{"formula": "ordered Mg0.8Cd0.2S", "sg": "I-4m2", "xc": "r²SCAN", "Cd 4d PDOS per atom integrated over occupied states": 10, "occupied Cd 4d band centre relative to the VBM [eV]": -7.06, "S 3p PDOS per atom integrated over occupied states": 5.4, "occupied S 3p band centre relative to the VBM [eV]": -1.55}